Computed values

Q: What does PET-MAD-S 1.6+D3(BJ) (machine-learned potential) give for BSi2P [I-42d]?
A: The shear modulus (Hill average) is 86.15 GPa, the Young's modulus (Hill average) is 211.4 GPa, the elastic constant C11 is 209.7 GPa, the elastic constant C12 is 86.71 GPa, the elastic constant C13 is 87.97 GPa and the elastic constant C33 is 215.7 GPa.

Q: What does PET-OMat-S (machine-learned potential) give for CaNiAgSi2 [I-4m2]?
A: The shear modulus (Hill average) is 41.19 GPa, the Young's modulus (Hill average) is 107.8 GPa, the elastic constant C11 is 142.4 GPa, the elastic constant C12 is 49.92 GPa, the elastic constant C13 is 77.66 GPa and the elastic constant C33 is 155.9 GPa.

Q: What does MACE-MPA-0 (machine-learned potential) give for InBNP [Pmc21]?
A: The shear modulus (Hill average) is 25.73 GPa, the Young's modulus (Hill average) is 70.41 GPa, the Poisson's ratio (Hill average) is 0.368, the longitudinal speed of sound in a polycrystal is 5.013 km/s, the transverse speed of sound in a polycrystal is 2.292 km/s and the elastic Debye temperature is 315.7 K.

Q: What does PET-OMat-S (machine-learned potential) give for TaTiHf4Si4 [P4/m]?
A: The shear modulus (Hill average) is 98.76 GPa, the Young's modulus (Hill average) is 245.1 GPa, the elastic constant C11 is 293.8 GPa, the elastic constant C12 is 89.16 GPa, the elastic constant C13 is 109.1 GPa and the elastic constant C33 is 223.4 GPa.